Ge₂Te₂S [Cmc2₁, #36], (100)-oriented surface, film thickness 5.8 Å / DFT (PBEsol) / surface energy: 0.36 J/m^2
Sc5PtAu4 [P4/mmm], (110) surface, 7.1 Å film / DFT (PBEsol) / surface energy: 1.30 J/m^2